| Crystal | System | Theory | Remark | Overall energy change of reaction from isolated reactants to isolated products [eV] |
|---|---|---|---|---|
| a-HfO2 with a surface OH coverage of 6.7 per nm² | reaction [C4H9S]* + ZrCp(NMe2)3 → NMe2* + [C4H9S]Zr(C5H5)(NMe2)2 (ZrCp(NMe2)3 = (cyclopentadienyl)tris(dimethylamido)zirconium) at a full inhibitor layer of butanethiol (bound by BuSH + OH* → C4H9S* + H2O; 3.3 per nm²), less one molecule per cell,, supercell area of 1.19 nm² | ωB97M-V//r²SCAN+rVV10 | not checked against measurements; one patch of a glass that a learned potential made | 1.31 |